formula	symmetry	method	average nearest-neighbor distance around Ir (CN = 12) [angstrom]
Ir2Cu3Al5	C2/m	r2SCAN	2.647